Simulation summary

[r2SCAN+rVV10] As2SeS2 (space group #31): magnetic moment per atom = 0.0 μB/atom